Simulation summary

| compound | symmetry | case | functional | remark | result |
|---|---|---|---|---|---|
| Na3CaYTe4 (sodium calcium yttrium telluride) | P-43m | - | PET-OMat-S (machine-learned potential) | - | volume 38.9 Å³ per atom |
| PbZnSe2 (lead zinc selenide) | Pmc21 | - | MACE-MPA-0 (machine-learned potential) | without LO-TO splitting | highest optical phonon frequency at Γ 194 cm⁻¹ |
| H2La2STe | P-3m1 | +1% uniaxial strain along [1-100] | HSE06 | - | volume 20.3 Å³ per atom |
| MgSSe4Zn4 | R3m | - | GGA-PBEsol | - | average electron effective mass 0.12 m₀ |
| C2H8N2 | P21/c | at 3 GPa | r2SCAN+D4 | doubtful | hole conductivity effective mass (directional harmonic mean) 1.053 m₀ |
| CaSc2In4 | I4/mmm | - | r²SCAN | - | ΔE_f -0.53 eV atom⁻¹ |
| Fe3CuO | Pm-3m | - | BEEF-vdW | without LO-TO splitting | highest optical phonon frequency at Γ 605 cm⁻¹ |
| FeSi2 (iron silicide) | C2/m | - | optB88-vdW | - | electronic density of states near the Fermi level (within about 0.2 eV) 0.398 states/eV per atom |
| Au2GeLaSb | P4/nmm | - | r²SCAN | - | electronic density of states near the Fermi level (within about 0.2 eV) 0.308 states/eV per atom |
| YNi2Ge2 (yttrium nickel germanide) | P4/nmm | on the lattice of YPt2Ge2 | r²SCAN | - | mean nearest-neighbour (NN) spacing 2.636 angstrom; mean radius of the first coordination shell around the nickel site 2.485 angstrom |
| MnO6SeSr | P312 | on the lattice of SrMnSO6 | PBEsol+SOC | - | maximum spin magnetic moment on a single atom 2.575 μ_B; max. abs. orbital moment on a single atom 0.018 μ_B |
| Ga2Bi2Se5 (gallium bismuth selenide) | P-3m1 | - | rev-vdW-DF2 | - | volume 25.4 Å³ per atom |
| CdZr3S | Cmcm | - | r²SCAN | - | incompressibility 114 GPa |
| Se2Sn3Te | P-3m1 | on the lattice of Ge3Se2Te | r2SCAN+rVV10 | - | incompressibility 94 GPa |
| PbMg2Se3 | P21/m | - | GGA-PBEsol | - | volume 23.0 Å³ per atom |
| MgZn2Te3 | Imm2 | - | LDA | - | calculated bandgap energy 1.58 eV |
| Cr3Cu2SbSe8 | R-3m | spins 120° order | HSE06 | - | maximum spin magnetic moment on a single atom 3.012 μ_B |
| CrRuIrGa | R3m | +2% uniaxial strain along [1-100] | r²SCAN | - | calculated bandgap energy 0.00 eV |
| LaAg5S4 (lanthanum silver sulfide) | C2/m | - | PET-OMAD-S (machine-learned potential) | - | volume 21.0 Å³ per atom |
| MgPb2SnTe4 (magnesium lead tin telluride) | P2/m | - | MACE-MPA-0 (machine-learned potential) | - | ΔE_f -0.49 eV atom⁻¹ |
| CO2-III | - | at 2 GPa | BEEF-vdW | - | hole conductivity effective mass (directional harmonic mean) 2.971 m₀ |
| MgAl10O16 | R3m | -0.8% uniaxial strain along [1-100] | PET-OMAD-S (machine-learned potential) | - | volume 9.3 Å³ per atom |
| Cu2F8PSr | P-1 | - | GGA-PBEsol | - | volume 14.3 Å³ per atom |
| intermetallic PtBi | P63/mmc | on the lattice of PtSb | r2SCAN+SOC | doubtful | mean Fermi speed 8.069 10⁵ m/s |